Calculated properties

Q: What does r²SCAN+rVV10 give for CsGeI3 (11-20) with an Al (110) overlayer (remark: this method failed a lab check: work of separation)?
A: The work of separation is 0.196 J/m².

Task: estimate the r²SCAN+rVV10 result for CdO (100) with a VN (100) overlayer (remark: this method failed a lab check: work of separation).
Answer: work of separation 1.32 J/m²

Q: What does r²SCAN+rVV10 give for Au (100) with an Ir4Si5 (001) overlayer?
A: The work of separation is 2.71 J/m², the shortest distance across is 2.32 Å and the contact potential is -0.801 eV.

Q: What does r²SCAN+rVV10 give for monoclinic BiVO4 (11-1) with a SrP (10-10) overlayer?
A: The work of separation is 1.08 J/m², the shortest distance across is 2.46 Å and the interface dipole is -1.00 eV.

Q: What does r²SCAN+rVV10 give for Tm (0001) with a Li (111) overlayer, lattice match 4?
A: The work of separation is 1.42 J/m², the shortest distance across is 2.93 Å and the contact potential is -0.512 eV.

Task: estimate the r²SCAN+rVV10 result for Pd (111) with a Nb (100) overlayer, lattice match 2.
Answer: work of separation 4.76 J/m², shortest distance across 2.51 Å and contact potential -1.69 eV

Task: estimate the r²SCAN+rVV10 result for Au (100) with a TmIn3 (100) overlayer.
Answer: work of separation 2.69 J/m², shortest distance across 2.70 Å and contact potential -1.56 eV

Task: estimate the r²SCAN+rVV10 result for Ca3VN3 (100) with a Pb (110) overlayer (remark: this method failed a lab check: work of separation).
Answer: work of separation 0.725 J/m²

Task: estimate the r²SCAN+rVV10 result for Sn(100) on HfN(110) (rock salt structure).
Answer: work of separation 2.23 J/m², work of adhesion (at most twice the metal's surface energy) 1.19 J/m², contact angle 0 degrees and spacing 2.45 Å

Q: What does r²SCAN+rVV10 give for Fm-3m Rh(110) on P4/mmm FePt(100), fit 3?
A: The work of separation is 5.57 J/m², the shortest distance across is 2.64 Å and the contact potential is 0.575 eV.

Task: estimate the r²SCAN+rVV10 result for cubic SrZrO3 (100) with a Cs2HgO2 (001) overlayer, lattice match 4.
Answer: work of separation 0.500 J/m², shortest distance across 2.08 Å and interface dipole -2.05 eV

Q: What does r²SCAN+rVV10 give for Li2CeN2 (0001) with a Sr (0001) overlayer (remark: this method failed a lab check: work of separation)?
A: The work of separation is 0.327 J/m².